Computed values

Q: What does HSE06 give for Sc on Si's site next to vanadium (V, which isn't a vacancy) on Si's site in 4H-SiC (P63mc) (in its lowest form at each charge) (remark: its two charges lie on unlike sites or axes; a charge isn't stable at this strain; not checked against measurements)?
A: The ε(+1/0) − E_VBM at +2% biaxial (001) strain is -0.097 eV.